{"formula": "the aqueous cleavage of the Ge-Si bond of Ge(SiH3)(OH)2-SiH3 (a cluster model of SiGe) by acid hydrolysis with H3O⁺", "case": "3 further explicit waters, etchant at 1 mol/L, direct path with no adduct", "xc": "PBE0-D3(BJ)/SMD//B3LYP-D4", "remark": "this method missed its lab check; the change with temperature is unreliable; probably too high, as the hydronium must stay beside the bond; ωB97M-V's barriers for Ge and SiGe are far above those from measured etch rates", "log10 of the Eyring rate per bond in s⁻¹ (80 °C, 1 mol/L of etchant)": -16.3, "log10 of the Eyring rate per bond in s⁻¹ (160 °C, 1 mol/L of etchant)": -13.0}
{"formula": "Si-Si bond cleavage in Si(OH)3-SiH3 (a cluster model of silicon) by OH⁻ in aqueous solution", "case": "6 additional explicit water molecules, 1 M etchant, associative mechanism", "xc": "LC-ωPBE-D3(BJ)/SMD//B3LYP-D4", "remark": "this method missed its lab check; the change with temperature is unreliable", "log10 of the Eyring rate per bond in s⁻¹ (80 °C, 1 mol/L of etchant)": 4.1}
{"formula": "Si(NHSiH3)2F-NHSiH3 + H2SO4 reaction in water (Si–N bond breaking, silicon nitride cluster model)", "case": "reactants plus 3 explicit H2O, preformed etchant complex conc. 1 M, associative mechanism", "xc": "LC-ωPBE-D3(BJ)/SMD//B3LYP-D4", "remark": "this method missed its lab check; the change with temperature is unreliable; another path, with a much lower barrier, may be taken instead; ωB97M-V's Si-N barriers are far below those from measured etch rates", "log10 of the Eyring rate per bond in s⁻¹ (80 °C, 1 mol/L of preassociated etchant)": 7.8, "log10 of the Eyring rate per bond in s⁻¹ (160 °C, 1 mol/L of preassociated etchant)": 7.0}
{"formula": "aqueous cleavage of the Si-O bond of Si(OSi(OH)3)(OH)2-OSi(OH)3 (a cluster model of SiO2) by acid hydrolysis with H3O⁺", "case": "3 additional explicit water molecules, 1 M etchant, associative mechanism", "xc": "r2SCAN-D4/SMD//B3LYP-D4", "remark": "this method missed its lab check; the change with temperature is unreliable; probably too high, as the hydronium must stay beside the bond", "log10 of the Eyring rate per bond in s⁻¹ (80 °C, 1 mol/L of etchant)": 0.0, "log10 of the Eyring rate per bond in s⁻¹ (160 °C, 1 mol/L of etchant)": 0.3}
{"formula": "HF-induced gallium–oxygen bond cleavage in [Ga(OH)3–OSi(OH)3]⁻ (a molecular model of gallium silicate) in aqueous medium", "case": "microsolvated by 3 extra waters, 1 mol/L etchant, metal binds the entering ligand first", "xc": "r2SCAN-D4/SMD//B3LYP-D4", "remark": "this method missed its lab check; the change with temperature is unreliable; the metal has fewer neighbors than in many solids, so may react far more easily than its film; the metal may hold too few waters; ωB97M-V's barriers on metals are below measured ones; forms with a further bridge, which can be much lower, were left out", "log10 of the Eyring rate per bond in s⁻¹ (80 °C, 1 mol/L of etchant)": 6.2}
{"formula": "reaction in which H3PO4 cleaves the Si–O bond of the borosilicate glass model fragment SiF3-OB(OH)2 in an aqueous medium", "case": "3 additional explicit water molecules, 1 M etchant, associative mechanism", "xc": "r2SCAN-D4/SMD//B3LYP-D4", "remark": "this method missed its lab check; the change with temperature is unreliable; rough, as its top isn't a saddle", "log10 of the Eyring rate per bond in s⁻¹ (80 °C, 1 mol/L of etchant)": 7.7, "log10 of the Eyring rate per bond in s⁻¹ (160 °C, 1 mol/L of etchant)": 6.7}
{"formula": "aqueous cleavage of the Al-O bond of Al(OH)2(H2O)-OSi(OH)3 (a cluster model of a silicate of Al) by water", "case": "pure-water hydrolysis, 3 explicit water molecules added", "xc": "DLPNO-CCSD(T)/CBS//B3LYP-D4 plus ωB97M-V/SMD solvation", "remark": "this method missed its lab check; the change with temperature is unreliable; the metal has fewer neighbors than in many solids, so may react far more easily than its film; the metal may hold too few waters; ωB97M-V's barriers on metals are below measured ones; forms with a further bridge, which can be much lower, were left out", "log10 of the Eyring rate per bond in s⁻¹ (80 °C, in pure water)": 6.0, "log10 of the Eyring rate per bond in s⁻¹ (160 °C, in pure water)": 5.4}
{"formula": "B–F bond cleavage in [B(OH)2F-F]⁻ by OH⁻ in aqueous solution", "case": "microsolvated by 3 additional H2O, c(etchant) = 1 mol/L, dissociative path", "xc": "PBE0-D3(BJ)/SMD//B3LYP-D4", "remark": "this method missed its lab check; the change with temperature is unreliable; continuum solvation is poor at so high a charge", "log10 of the Eyring rate per bond in s⁻¹ (80 °C, 1 mol/L of etchant)": 0.1}